Calculations on InSnTe₂ (P4/mmm) (+1% biaxial strain in the (001) plane) with LDA (remark: without LO-TO splitting) yield a highest Γ-point phonon frequency of 109 1/cm.

Calculations on ordered Ge₀.₃₇₅Sn₀.₃₇₅Si₀.₂₅ (Cm) (at 1.5 GPa) with vdW-DF2 yield a cell volume per atom of 31 Å³/atom.

Calculations on YGa₃Te₄ (I422) with r2SCAN yield an enthalpy of formation of -0.5 eV per atom.

Calculations on Ag₅In₄Sn (Cm) (-1% biaxial strain in the (010) plane) with PBEsol yield a cell volume per atom of 21 Å³/atom.